DFT results

O interstitial in a stack of amorphous Al2O3 between two TiN(001) electrodes, 2.5 Å inside the electrode from interface 1, 8.6×10¹³ per cm²
functional: r2SCAN
remark: one site in one model; the defect moves or rebonds away from this site
nearest-neighbor distance of the O atom, to Ti: 1.96 Å
Bader partial charge of O: -1.34 e